Calculated properties

formula & case & method & remark & initial-state O 1s binding-energy shift (relative to its element's mean in the defect-free film) [eV] & initial-state O 1s binding-energy shift (relative to the same atom without the defect) [eV] \\
\hline
amorphous InGaZnO4 & O atom (bonded to 2 In, 1 Ga and 1 Zn; 3.44 Å from the defect) at an O vacancy holding one H (charge +1; as H on metal; the missing O was bonded to 2 Ga and 1 Zn; nearest metals Ga at 1.9 Å, Zn at 2.4 Å, Ga at 2.9 Å, Ga at 3.0 Å and In at 3.5 Å) & r2SCAN & not checked against measurements; a learned potential made the glass; without the cell's charged background, about 0.2 eV higher per unit of positive charge; with the core hole its sign may differ & 0.12 & -0.12 \\